First-principles data

Pca2_1 Hf₀.₅Zr₀.₅O₂ (001) slab in vacuum (6 cation layers), polar c axis, alternating Hf and Zr planes, 2 O per 26 Å² cell on each surface replaced by 2 F apiece, surfaces labeled by the as-cut polarization
functional: r²SCAN+rVV10
remark: not checked against measurements
parent bulk phase energy with the monoclinic (P21/c) bulk set to zero: 39.3 meV per cation

Pca2_1 HfO₂ (101) slab in vacuum (8 cation layers), polar along c, each face carrying 3 × 2 F in place of 3 O per 36 Å²
functional: one-shot HSE06 on r²SCAN+rVV10 orbitals and geometries
remark: not checked against measurements
parent bulk phase energy with the monoclinic (P21/c) bulk set to zero: 71.9 meV per cation

free-standing ZrO₂ slab (parent phase: tetragonal P42/nmc, orientation: (101), cation layers: 5), indexing cell: 3.6 × 3.6 × 5.2 Å, surface substitution: 3 O by 2 N, substitutions per face: 1 per 45 Å² cell
functional: LDA on r²SCAN+rVV10 geometries
remark: not checked against measurements
parent bulk phase energy with the monoclinic (P21/c) bulk set to zero: 54.7 meV per cation